* Ir2TiHfSr (#119): r2SCAN wavelength (dip in reflectance) 390 nm, reflectance (dip in reflectance) 39 %
* GaEuTeO6 (#149): r2SCAN electron density of states mass 11 m_e, effective density of conduction states at 300 K 8.9e+20 per cm³, distance to the next conduction band of its spin 3.34 eV, distance to the conduction bottom of the other spin 3.25 eV, hole mass 4.1 m_e, hole density of states mass 4.3 m_e
* Mg4Y3S8 (#12): r2SCAN daylight through a 10 nm film 92 %, width of hyperbolic range 0.48 eV, mean interband ε2 from 800 to 2500 nm 0.31
* YOHSe (#11): r2SCAN energy of formation -2.2 eV/atom
* AgBa2O2Cl (#166): r2SCAN + spin-orbit coupling valence spin splitting 0.00 meV, valence spin splitting coefficient α 0.00 eV Å, conduction spin splitting 0.00 meV, conduction spin splitting coefficient α 0.00 eV Å
* Pt7Ca3Si4 (#12): r2SCAN energy of formation -1.0 eV/atom
* Nb5NiRu6 (Immm): r2SCAN interband ε2 (0.5 eV) 67, interband ε2 (0.75 eV) 45, interband ε2 (1 eV) 41, interband ε2 (1.25 eV) 35, interband ε2 (1.5 eV) 37, interband ε2 (2 eV) 37
* TiAgSn (P63/mmc): r2SCAN colour CIELAB (L*) 74, colour CIELAB (a*) 2, colour CIELAB (b*) 0.00, colour CIELAB (C*) 2
* BiIn9Mg2 (#123): r2SCAN resistivity times mean free path along worst axis 13.6 ×10⁻¹⁶ Ω m²
* Al3MnMg2 (#63): r2SCAN states at the Fermi level 0.30 per eV per atom
* Co6HfSi4 (#187): r2SCAN mean Bader charge (Hf) 1.81 e, mean Bader charge (Co) -0.48 e, mean Bader charge (Si) 0.27 e
* PtRhLaP2 (#129): r2SCAN mean Bader basin volume (La) 19.7 Å³, mean Bader basin volume (Rh) 17.4 Å³, mean Bader basin volume (Pt) 19.4 Å³, mean Bader basin volume (P) 15.6 Å³
* In4SnBi (Pmma): r2SCAN states at the Fermi level per eV per atom of its element (In 5s) 0.098, states at the Fermi level per eV per atom of its element (In 5p) 0.30, states at the Fermi level per eV per atom of its element (Sn 5s) 0.055, states at the Fermi level per eV per atom of its element (Sn 5p) 0.45, states at the Fermi level per eV per atom of its element (Bi 6s) 0.035, states at the Fermi level per eV per atom of its element (Bi 6p) 0.42
* IrTa6Sb (#200): r2SCAN energy of formation -0.3 eV/atom
* copper indium disulfide (#62): r2SCAN electron density of states mass 0.11 m_e, effective density of conduction states at 300 K 9.5e+17 per cm³, distance to the next conduction band 1.38 eV, hole mass 1.2 m_e, hole density of states mass 5.3 m_e, effective density of valence states at 300 K 3.1e+20 per cm³; vs experiment: CuInS2 (roquesite, I-42d): hole mass = 1.3 m_e (Hall effect)
* Pd3Mg2Y3 (#193): r2SCAN colour CIELAB (L*) 81, colour CIELAB (a*) -2, colour CIELAB (b*) 15, colour CIELAB (C*) 15
* BiCa3P (#221): r2SCAN+rVV10 shear modulus 30.6 GPa, Young's modulus 73.6 GPa, Poisson ratio 0.20, density 3.83 g/cm³, hydrostatic bulk modulus 41.0 GPa, universal anisotropy index 0.89
* IrMn3Ti4 (#47): r2SCAN states at the Fermi level 0.58 per eV per atom
* Sr2MgIn (Cmcm): r2SCAN log moment slope with log volume -0.06, hydrostatic bulk modulus 27.1 GPa
* InAg2F5 (#62): r2SCAN electrons per atom (filled shells, F 2p) 5.6, band centre from the valence band top (filled shells, F 2p) -3.94 eV
* NbPd5Zn (P4/mmm): r2SCAN reflectance (450 nm) 64 %, reflectance (550 nm) 63 %, reflectance (633 nm) 63 %, reflectance (650 nm) 62 %
* PuCrRbO6 (#4): r2SCAN+U energy of formation -2.3 eV/atom
* RhSrSi2 (#63): r2SCAN reflectance (450 nm) 32 %, reflectance (550 nm) 38 %, reflectance (633 nm) 50 %, reflectance (650 nm) 51 %
* Ru2Y2Ge (#15): r2SCAN states at the Fermi level per eV per atom of its element (Y 4d) 0.17, states at the Fermi level per eV per atom of its element (Ru 4d) 0.17, states at the Fermi level per eV per atom of its element (Ge 4s) 0.021, states at the Fermi level per eV per atom of its element (Ge 4p) 0.15